First-principles data

## NaLi3Be4Sb4 in I4mm
HSE06 results
computed energy gap: 1.20 eV

## tetragonal AuAl(001) in P4/nmm, tetragonal, 10.5 Å film
LDA results
remark: doubtful
electron work function: 4.57 eV

## rhombohedral MgSc₂O(11-20) in R3m, rhombohedral, 9.6 Å film
optB86b-vdW results
electron work function: 3.31 eV

## Ni2Cu in C2/c, (100) surface, 9.5 Å film
PBEsol+DMFT results
largest paramagnetic-state d-shell local moment at long times: 0.793 μB
largest instantaneous d-electron local moment: 1.032 μB
quasiparticle mass enhancement: 5.830

## KNaCu2Te2 in P-3m1
r2SCAN results
average volume per atom: 26.1 Å3/atom

## LuLi5 in C2/m
SOGGA results
electronic density of states near the Fermi level (within about 0.4 eV): 0.648 states/eV per atom

## trigonal CoAu₂In₂ in P3m1, trigonal, Cu substituting for Au (Cu(Au)) (11-fold site), 1 in 12
r2SCAN results
electronic density of states near the Fermi level (within about 0.4 eV): 0.517 states/eV per atom
spin polarization near the Fermi level: -39.75 %
M_tot per cell: 9.428 μB
maximum local spin moment: 1.754 μB

## Mg7In2 in P-31m, (10-11) surface, 8.1 Å film
GAM results
surface energy σ: 0.95 J/m^2

## ZnAlInSiN4 in I-4
DD-r²SCANH results
computed energy gap: 3.96 eV

## KAuO2 in Cmcm, (100) surface, 4.3 Å film
PET-OMat-S (machine-learned potential) results
surface energy σ: 0.16 J/m^2

## Hf2Ni4ZnAl in P-3m1, (10-10) surface, 7.0 Å film
HSE06 results
electronic density of states near the Fermi level (within about 0.2 eV): 0.334 states/eV per atom

## matlockite-type BaFI(100), 13.8 Å film
LAK results
electron affinity: 1.11 eV

## orthorhombic Sn₄Si₂Ge₅N in Amm2, orthorhombic, far pair
BEEF-vdW results
electronic density of states near the Fermi level (within about 0.4 eV): 0.176 states/eV per atom

## RbAgS3 in C2/c
LDA results
hole effective mass (harmonic mean over directions): 2.154 m0

## ScRh3 in Pm-3m
PBEsol+DMFT results
largest paramagnetic-state d-shell local moment at long times: 0.082 μB
largest instantaneous d-electron local moment: 1.238 μB
quasiparticle mass enhancement: 1.157

## rhombohedral Zr₂V₃Ir in R-3m, rhombohedral, Mo substituting for vanadium (Mo(V)), 1 in 12
HSE06 results
remark: doubtful: the average over energy may be far from the value at the Fermi level itself, and can even change the other way
electronic density of states near the Fermi level (within about 0.4 eV): 0.470 states/eV per atom